DFT results

r2SCAN predicts that the (100) surface of Sc3Co2Si3 (Cmcm) (ending in Sc3Co2Si3 over Sc3Co2Si3) has a surface energy γ of 2.13 J m-2.
r2SCAN gives a (21-34)-oriented AlLu3O6 surface (R-3) (LuO-terminated, with LuO2 beneath) a surface energy γ of 1.50 J m-2.
r2SCAN with HSE06 band edges gives a magnesium-for-indium substitution (Mg_In) in AlInN2 (Pna2_1) (remark: further charges may be stable) a zero-phonon energy for electron capture at a centre of charge 0 of 2.14 eV, a Franck–Condon relaxation energy on electron trapping by the 0 charge state of 0.55 eV, a mean energy of the phonons coupled to electron capture by a center of charge 0 of 60 meV, a S (Huang–Rhys, lower bound) for e⁻ capture at q = 0 of 9.2, a classical NMP barrier (e⁻ capture, initial charge state 0) of 1.15 eV and a free-to-bound emission peak (radiative electron capture, initial q = 0) of 1.59 eV.
r2SCAN with HSE06 band edges predicts that a carbon-for-oxygen substitution (C_O) in Ag2PO3F (C2/c) (8f site at (0.18, 0.34, 0.32), most favorable growth conditions for the defect) has a ΔEf(q = +1) with the Fermi energy at the VBM of 5.18 eV, a ΔEf(q = 0) with the Fermi energy at the VBM of 6.16 eV, a ΔEf(q = -1) with the Fermi energy at the VBM of 8.01 eV and a ΔEf(q = -2) with the Fermi energy at the VBM of 10.60 eV.
r2SCAN with HSE06 band edges predicts that a gallium-on-calcium antisite defect (Ga_Ca) in CaGaO4B (Ccc2) (at the defect's most favorable μ limit) has a ΔEf(q = +1) with the Fermi energy at the VBM of -2.00 eV, a ΔEf(q = 0) with the Fermi energy at the VBM of 2.47 eV and a ΔEf(q = -1) with the Fermi energy at the VBM of 6.32 eV.
DD-RSH-CAM gives a lithium-for-magnesium substitution (Li_Mg) in CdMgTeSe (R3m) a transition level ε(0/−) measured from the VBM of 0.11 eV and a transition level ε(0/−) measured down from the CBM of 2.24 eV.
HSE06 predicts that a (01-12)-oriented Nb6SrK2Cl18 surface (R-3) (Cl-terminated, with K, 2 Cl and Nb beneath, from the bulk band edges) has an electron affinity χ of 3.58 eV.
DD-RSH-CAM predicts that interstitial copper (Cu_i) in CuLaS2 (P2_1/c) has a transition level ε(+/0) measured from the VBM of 2.44 eV and a transition level ε(+/0) measured down from the CBM of 0.02 eV.